Calculated properties

Compound; Case; Theory; Remark; Common logarithm of the rate coefficient for the reverse process (per second) at 250 °C
clean W(110) surface; "reaction Ta(NMe2)5 → Ta(NMe2)4* + NMe2* (Ta(NMe2)5 = pentakis(dimethylamido)tantalum) at a full inhibitor layer of (dimethylamino)trimethylsilane (bound by SiMe3(NMe2) → SiC5H14N* + ½ H2; 2.0 per nm²), less one molecule per cell,, 1.48 nm² periodic slab, gas held at 10 Pa"; transition-state theory on r2SCAN+rVV10; "not checked against measurements; a product has no bond to the surface, and might desorb; the top may be a constrained point on the way into the layer; with estimated vibrations"; 4.6